We ran r2SCAN on KBa7Ni9Ru3Zn4GeAs15 (Pmm2) and found that its largest site-resolved magnetic moment is 0.28 Bohr magnetons, its μ_0M_s is 0.01 T, its absolute spin polarisation at the Fermi level is 3 % and its lowest energy among non-FM spin configurations, referenced to FM is 6 meV per magnetic atom.
When Sr5PbB2N4 (I4/mmm) is calculated with r2SCAN+rVV10, the V/N is 19.4 Å3/atom.
We ran r2SCAN on Si7O4N6 (Cmc21) and found that its V/N is 12.3 Å3/atom.
When the Sc2Hf3Pt3Cu2Sn5 (30-1) surface (C2) is calculated with r2SCAN, the surface energy is 1.79 J/m2.
When SrPa2O6 (P-31m) is calculated with r2SCAN, the ρ is 7.00 g/cc and the cohesive energy is 7.20 eV/atom.
When RbYThTiO6 (P4/nmm) is calculated with r2SCAN+rVV10, the magnetic moment is 0.00 μB/atom.
When the MnCo (100) surface (Pm-3m) is calculated with r2SCAN, the surface energy is 2.32 J/m2.
We ran r2SCAN on BaFe2As2 (I4/mmm) and found that its calculated energy band gap is 0.00 eV. Measurements on BaFe2As2 (phase not stated) find a band gap of 0 eV (a metal, no gap).